Formula; Case; Theory; Remark; Result
gas-phase reaction [Al(nPr)3]2 → 2 Al(nPr)3; -; a collision-limit estimate on ωB97M-V//PBE0-D3(BJ); not checked against measurements; "log10 of an upper bound on the high-pressure rate constant in s⁻¹ (200 °C) 10.3; log10 of an upper bound on the high-pressure rate constant in s⁻¹ (300 °C) 11.9; log10 of an upper bound on the high-pressure rate constant in s⁻¹ (400 °C) 13.0"
the gas-phase reaction ZrCl3(OiPr) → ZrCl3 + OiPr; -; a collision-limit estimate on r2SCAN-D4//PBE0-D3(BJ); not checked against measurements; "log10 of an upper bound on the high-pressure rate constant in s⁻¹ (200 °C) -34.4; log10 of an upper bound on the high-pressure rate constant in s⁻¹ (300 °C) -25.2; log10 of an upper bound on the high-pressure rate constant in s⁻¹ (400 °C) -18.7"
the gas-phase reaction ZnCl2(NCMe) → ZnCl2 + MeCN; NCMe: acetonitrile; a collision-limit estimate on ωB97M-V//PBE0-D3(BJ); not checked against measurements; "log10 of an upper bound on the high-pressure rate constant in s⁻¹ (200 °C) 8.6; log10 of an upper bound on the high-pressure rate constant in s⁻¹ (300 °C) 9.7; log10 of an upper bound on the high-pressure rate constant in s⁻¹ (400 °C) 10.5"
gas-phase reaction AlH2(OH) → AlH(OH) + H; -; a collision-limit estimate on ωB97M(2)//PBE0-D3(BJ); not checked against measurements; "log10 of an upper bound on the high-pressure rate constant in s⁻¹ (200 °C) -22.6; log10 of an upper bound on the high-pressure rate constant in s⁻¹ (300 °C) -15.7; log10 of an upper bound on the high-pressure rate constant in s⁻¹ (400 °C) -10.9"
gas-phase reaction Hf(NMe2)4 → Hf(NMe2)3 + NMe2; -; a collision-limit estimate on ωB97M(2)//PBE0-D3(BJ); not checked against measurements; "log10 of an upper bound on the high-pressure rate constant in s⁻¹ (200 °C) -24.5; log10 of an upper bound on the high-pressure rate constant in s⁻¹ (300 °C) -16.8; log10 of an upper bound on the high-pressure rate constant in s⁻¹ (400 °C) -11.5"
gas-phase reaction Hf(NMe2)2(OH)2 → Hf(NMe2)(OH)2 + NMe2; -; a collision-limit estimate on r2SCAN-D4//PBE0-D3(BJ); not checked against measurements; "log10 of an upper bound on the high-pressure rate constant in s⁻¹ (200 °C) -19.6; log10 of an upper bound on the high-pressure rate constant in s⁻¹ (300 °C) -13.0; log10 of an upper bound on the high-pressure rate constant in s⁻¹ (400 °C) -8.3"
gas-phase reaction Ba(allyl)2 → Ba(allyl) + allyl; -; a collision-limit estimate on PBE0-D3(BJ); not checked against measurements; "log10 of an upper bound on the high-pressure rate constant in s⁻¹ (200 °C) -6.6; log10 of an upper bound on the high-pressure rate constant in s⁻¹ (300 °C) -2.2; log10 of an upper bound on the high-pressure rate constant in s⁻¹ (400 °C) 0.9"
the gas-phase reaction ZnMe(Me-amd) → ZnMe + Me-amd; Me-amd: N,N'-dimethylacetamidinato; a collision-limit estimate on r2SCAN-D4//PBE0-D3(BJ); not checked against measurements; "log10 of an upper bound on the high-pressure rate constant in s⁻¹ (200 °C) -18.9; log10 of an upper bound on the high-pressure rate constant in s⁻¹ (300 °C) -12.4; log10 of an upper bound on the high-pressure rate constant in s⁻¹ (400 °C) -7.8"
gas-phase reaction TeHMe → TeH + Me; -; a collision-limit estimate on r2SCAN-D4//PBE0-D3(BJ); "not checked against measurements; spin-orbit coupling is treated only roughly"; "log10 of an upper bound on the high-pressure rate constant in s⁻¹ (200 °C) -5.5; log10 of an upper bound on the high-pressure rate constant in s⁻¹ (300 °C) -1.6; log10 of an upper bound on the high-pressure rate constant in s⁻¹ (400 °C) 1.1"
gas-phase reaction BH2(SiMe3) → BH2 + SiMe3; -; a collision-limit estimate on CCSD(T)//PBE0-D3(BJ); not checked against measurements; "log10 of an upper bound on the high-pressure rate constant in s⁻¹ (200 °C) -22.0; log10 of an upper bound on the high-pressure rate constant in s⁻¹ (300 °C) -15.1; log10 of an upper bound on the high-pressure rate constant in s⁻¹ (400 °C) -10.2"
gas-phase reaction Sr(OH)2 → Sr(OH) + OH; -; a collision-limit estimate on CCSD(T)//PBE0-D3(BJ); not checked against measurements; "log10 of an upper bound on the high-pressure rate constant in s⁻¹ (200 °C) -31.1; log10 of an upper bound on the high-pressure rate constant in s⁻¹ (300 °C) -22.7; log10 of an upper bound on the high-pressure rate constant in s⁻¹ (400 °C) -16.8"
gas-phase reaction [Cu(OMe)]2 → 2 Cu(OMe); -; a collision-limit estimate on PBE0-D3(BJ); not checked against measurements; "log10 of an upper bound on the high-pressure rate constant in s⁻¹ (200 °C) -3.8; log10 of an upper bound on the high-pressure rate constant in s⁻¹ (300 °C) 0.0; log10 of an upper bound on the high-pressure rate constant in s⁻¹ (400 °C) 2.6"
gas-phase reaction Pd(acac)2 → Pd(acac) + acac; acac: acetylacetonato; a collision-limit estimate on ωB97M(2)//PBE0-D3(BJ); not checked against measurements; "log10 of an upper bound on the high-pressure rate constant in s⁻¹ (200 °C) -17.3; log10 of an upper bound on the high-pressure rate constant in s⁻¹ (300 °C) -10.4; log10 of an upper bound on the high-pressure rate constant in s⁻¹ (400 °C) -5.5"
gas-phase reaction ZrI2 → ZrI + I; -; a collision-limit estimate on PBE0-D3(BJ); "not checked against measurements; a ground state's spin is unsure; spin-orbit coupling is treated only roughly"; "log10 of an upper bound on the high-pressure rate constant in s⁻¹ (200 °C) -25.2; log10 of an upper bound on the high-pressure rate constant in s⁻¹ (300 °C) -18.1; log10 of an upper bound on the high-pressure rate constant in s⁻¹ (400 °C) -13.0"
gas-phase reaction SiMe3(SH) → SiMe3 + SH; -; a collision-limit estimate on CCSD(T)//PBE0-D3(BJ); not checked against measurements; "log10 of an upper bound on the high-pressure rate constant in s⁻¹ (200 °C) -25.5; log10 of an upper bound on the high-pressure rate constant in s⁻¹ (300 °C) -18.1; log10 of an upper bound on the high-pressure rate constant in s⁻¹ (400 °C) -12.8"
gas-phase reaction [ZnCl(SMe)]2 → 2 ZnCl(SMe); -; a collision-limit estimate on PBE0-D3(BJ); not checked against measurements; "log10 of an upper bound on the high-pressure rate constant in s⁻¹ (200 °C) 4.0; log10 of an upper bound on the high-pressure rate constant in s⁻¹ (300 °C) 6.7; log10 of an upper bound on the high-pressure rate constant in s⁻¹ (400 °C) 8.6"
gas-phase reaction TeH(NCO) → TeH + NCO; -; a collision-limit estimate on r2SCAN-D4//PBE0-D3(BJ); "not checked against measurements; spin-orbit coupling is treated only roughly"; "log10 of an upper bound on the high-pressure rate constant in s⁻¹ (200 °C) -8.3; log10 of an upper bound on the high-pressure rate constant in s⁻¹ (300 °C) -4.0; log10 of an upper bound on the high-pressure rate constant in s⁻¹ (400 °C) -0.9"
gas-phase reaction Ta(NtBu)I3 → Ta(NtBu)I2 + I; -; a collision-limit estimate on r2SCAN-D4//PBE0-D3(BJ); not checked against measurements; "log10 of an upper bound on the high-pressure rate constant in s⁻¹ (200 °C) -18.4; log10 of an upper bound on the high-pressure rate constant in s⁻¹ (300 °C) -12.0; log10 of an upper bound on the high-pressure rate constant in s⁻¹ (400 °C) -7.6"
gas-phase reaction SnCl(OH)3 → Sn(OH)3 + Cl; -; a collision-limit estimate on ωB97M(2)//PBE0-D3(BJ); not checked against measurements; "log10 of an upper bound on the high-pressure rate constant in s⁻¹ (200 °C) -24.0; log10 of an upper bound on the high-pressure rate constant in s⁻¹ (300 °C) -17.0; log10 of an upper bound on the high-pressure rate constant in s⁻¹ (400 °C) -12.0"
gas-phase reaction Co(MeCp)2 → Co(MeCp) + MeCp; -; a collision-limit estimate on ωB97M(2)//PBE0-D3(BJ); "not checked against measurements; far from the other functionals; a ground state's spin is unsure"; "log10 of an upper bound on the high-pressure rate constant in s⁻¹ (200 °C) -30.6; log10 of an upper bound on the high-pressure rate constant in s⁻¹ (300 °C) -21.7; log10 of an upper bound on the high-pressure rate constant in s⁻¹ (400 °C) -15.4"
gas-phase reaction GeCl2(NHMe2) → GeCl2 + HNMe2; -; a collision-limit estimate on ωB97M-V//PBE0-D3(BJ); not checked against measurements; "log10 of an upper bound on the high-pressure rate constant in s⁻¹ (200 °C) 6.3; log10 of an upper bound on the high-pressure rate constant in s⁻¹ (300 °C) 8.4; log10 of an upper bound on the high-pressure rate constant in s⁻¹ (400 °C) 9.9"
gas-phase reaction InI → In + I; -; a collision-limit estimate on ωB97M(2)//PBE0-D3(BJ); "not checked against measurements; spin-orbit coupling is treated only roughly"; "log10 of an upper bound on the high-pressure rate constant in s⁻¹ (200 °C) -19.9; log10 of an upper bound on the high-pressure rate constant in s⁻¹ (300 °C) -13.9; log10 of an upper bound on the high-pressure rate constant in s⁻¹ (400 °C) -9.8"
gas-phase reaction Mg(mmp)2 → Mg(mmp) + mmp; mmp: 1-methoxy-2-methyl-2-propoxo; a collision-limit estimate on r2SCAN-D4//PBE0-D3(BJ); not checked against measurements; "log10 of an upper bound on the high-pressure rate constant in s⁻¹ (200 °C) -28.8; log10 of an upper bound on the high-pressure rate constant in s⁻¹ (300 °C) -20.0; log10 of an upper bound on the high-pressure rate constant in s⁻¹ (400 °C) -13.8"
gas-phase reaction Cu(hfac)2(thf) → Cu(hfac)2 + THF; hfac: hexafluoroacetylacetonato, thf: tetrahydrofuran; a collision-limit estimate on r2SCAN-D4//PBE0-D3(BJ); not checked against measurements; log10 of an upper bound on the high-pressure rate constant in s⁻¹ (200 °C) 12.2